{"formula": "LiF(100) surface", "case": "ligand transfer F* + In(CH3)3 → CH3* + InF(CH3)2, which hands CH3 to a top Li atom (originally bonded to 5 F), simulation cell with a 1.18 nm² cross-section parallel to the surface", "xc": "r2SCAN+rVV10", "remark": "the ligand ends on another atom", "C-Li distance after reaction between the atoms meant to be bonded [Å]": 4.58}